Computed values

hexagonal AlGaInP₃ (P6₃mc) was studied in hybrid DFT (HSE06), where its calculated energy band gap equals 1.85 eV.
HfTiZr2O8 (I-42m) was studied in GW (G₀W₀@PBE), where its calculated energy band gap equals 5.27 eV.
Within PBE+D3, tetragonal HgZnI₄ (P4̄m2) (uniaxial strain ∥ [100]: -2.4%) is found to have a calculated energy band gap of 1.57 eV.
Within GW (G₀W₀@PBE), cubic CoSbS (P2₁3) is found to have a calculated energy band gap of 0.88 eV. As measured, CoSbS (phase not stated) has a band gap of 0.69 eV (from high-temperature resistivity, resistivity Arrhenius fit).
NiTiF6 (Fm-3m) (on the lattice of NiZrF6) was studied in DFT (PBE) (remark: doubtful), where its calculated energy band gap equals 1.34 eV.
cubic NaMoCs₂F₆ (Fm3̄m) was studied in HSE06@PBE, where its calculated energy band gap equals 4.26 eV.
Within HSE06@PBE, rhombohedral AgNb₂LiO₆ (R32) (uniaxial strain ∥ [0001]: -1%) is found to have a calculated energy band gap of 3.39 eV.
monoclinic BiBaO₃ (C2/m) was studied in revTPSS, where its calculated energy band gap equals 0.00 eV.
Within DFT (LDA), rhombohedral Al₂BiLaO₆ (R32) (biaxial ε∥ = +1%, (0001) plane) is found to have a calculated energy band gap of 2.60 eV.
Within DFT (PBE), monoclinic ZnHgS₂ (Cm) (biaxial ε∥ = +0.8%, (001) plane) is found to have a calculated energy band gap of 0.44 eV.
Within hybrid DFT (HSE06), trigonal TiSi₃O₈ (P3m1) (biaxial ε∥ = +4.5%, (101̄0) plane) is found to have a calculated energy band gap of 5.43 eV.
YSc2N3 (P-3m1) (-1.6% biaxial strain in the (0001) plane) was studied in DFT (PBE), where its calculated energy band gap equals 0.00 eV.
Within rev-vdW-DF2, tetragonal ZnCdMg₂O₄ (P4mm) is found to have a calculated energy band gap of 0.00 eV.
AlB2-type YSi₂ was studied in vdW-DF-cx, where its calculated energy band gap equals 0.00 eV. Measurements on YSi2 (phase not stated) find a band gap of 0 eV (metallic, no gap).
cubic ZrTiPb₂O₆ (Fm3̄m) was studied in r²SCAN+rVV10, where its calculated energy band gap equals 2.74 eV.
Within GW (G₀W₀@PBE), trigonal PtSnS₄ (P3̄m1) (ε_biax = +2% in the (0001) plane, all other strains zero) is found to have a calculated energy band gap of 1.18 eV.